Computed values

Q: What does r2SCAN+D3(BJ) give for Re_{W} in hexagonal tungsten carbide in No. 187 (1 in 18)?
A: The substitutional energy is 0.10 eV.

Task: estimate the HISS+SOC result for a (001) thin film of ScNbGe (about 7 Å thick (on the ordered crystal's own axes)).
Answer: calculated bandgap 0.00 eV

Q: What does rVV10 give for Co4Se4BrCl3 in No. 1 (remark: doubtful: it relaxed to a cell whose proportions differ from the given one's by over 8%)?
A: The conduction-band effective mass is 0.65 m_e.

Task: estimate the PBEsol+SOC result for neutral V_{Sc} (site 3 of 3) in Sc2GeO5 in No. 15 (48-atom cell).
Answer: net spin magnetic moment per cell 2.997 μ_B, largest local spin magnetic moment μ_spin 0.622 μ_B and largest magnitude of the atomic orbital moment μ_L 0.005 μ_B